{"formula": "TaRu", "sg": "P4/mmm", "case": "under biaxial strain of -0.5% in the (100) plane", "xc": "TM", "N(E) within ~0.2 eV of E_F [states/eV per atom]": 0.979, "mean magnitude of the group velocity on the Fermi surface [10⁵ m/s]": 4.837, "E_strained − E_unstrained [meV per atom]": 1.050, "average in-plane stress (tensile positive) [GPa]": -1.987}
{"formula": "VRe", "sg": "P2_1/m", "xc": "HSE06", "N(E) within ~0.2 eV of E_F [states/eV per atom]": 0.402, "mean magnitude of the group velocity on the Fermi surface [10⁵ m/s]": 6.445}
{"formula": "Ca2N", "sg": "R-3m", "xc": "LDA", "N(E) within ~0.2 eV of E_F [states/eV per atom]": 0.308, "mean magnitude of the group velocity on the Fermi surface [10⁵ m/s]": 4.495}
{"formula": "CoPt3Ni2Si3", "sg": "Imm2", "case": "+1% uniaxial strain along [001]", "xc": "HSE06", "N(E) within ~0.2 eV of E_F [states/eV per atom]": 0.413}
{"formula": "NbCo3Al2", "sg": "P4/mmm", "xc": "r2SCAN", "N(E) within ~0.2 eV of E_F [states/eV per atom]": 0.467, "arithmetic mean of the Voigt and Reuss shear moduli [GPa]": 119.8, "polycrystalline Young's modulus (Hill) [GPa]": 301.4, "C11 [GPa]": 352.1, "C12 [GPa]": 128.0, "C13 [GPa]": 140.5}
{"formula": "Co2AlSi2", "sg": "P-3m1", "xc": "LAK", "N(E) within ~0.2 eV of E_F [states/eV per atom]": 0.294}
{"formula": "A15 Nb3Ge", "case": "under biaxial strain of -1.5% in the (111) plane", "xc": "MS2", "remark": "doubtful: the cells may differ in a second way, such as a distortion that only some of them made, so their differences needn't come from the stated change", "N(E) within ~0.2 eV of E_F [states/eV per atom]": 1.258}
{"formula": "Ni2InBi3", "sg": "Amm2", "xc": "r2SCAN", "N(E) within ~0.2 eV of E_F [states/eV per atom]": 0.573}
{"formula": "Y3PdCd2", "sg": "P4/mmm", "xc": "MS-PBEl", "N(E) within ~0.2 eV of E_F [states/eV per atom]": 0.703}
{"formula": "Pd5AuBi4", "sg": "Immm", "case": "at 4 GPa", "xc": "r2SCAN", "N(E) within ~0.2 eV of E_F [states/eV per atom]": 0.422}
{"formula": "NbCoNiAl", "sg": "F-43m", "xc": "PBEsol+SOC", "N(E) within ~0.2 eV of E_F [states/eV per atom]": 1.012, "highest spin moment of any atom [μB]": 0.453, "largest orbital moment magnitude on any atom [μB]": 0.023}
{"formula": "BaPd2In5", "sg": "Immm", "xc": "mBEEF", "N(E) within ~0.2 eV of E_F [states/eV per atom]": 0.315}
{"formula": "PdNi2", "sg": "P-3m1", "xc": "rSCAN", "N(E) within ~0.2 eV of E_F [states/eV per atom]": 1.240, "mean magnitude of the group velocity on the Fermi surface [10⁵ m/s]": 3.068, "near-E_F spin polarization [%]": -75.50, "highest spin moment of any atom [μB]": 0.904}
{"formula": "LiScTiCoCu2Al3", "sg": "Pm", "xc": "BEEF-vdW", "N(E) within ~0.2 eV of E_F [states/eV per atom]": 0.694}
{"formula": "PtAgCuAl", "sg": "Pmmm", "xc": "LDA", "N(E) within ~0.2 eV of E_F [states/eV per atom]": 0.367, "mean magnitude of the group velocity on the Fermi surface [10⁵ m/s]": 7.083}
{"formula": "Hf2Ag", "sg": "Cmmm", "xc": "PBEsol", "N(E) within ~0.2 eV of E_F [states/eV per atom]": 1.228, "arithmetic mean of the Voigt and Reuss shear moduli [GPa]": 34.03, "polycrystalline Young's modulus (Hill) [GPa]": 93.25, "ν (Hill average)": 0.370, "polycrystalline longitudinal sound velocity [km/s]": 3.543, "shear sound speed (polycrystalline) [km/s]": 1.609}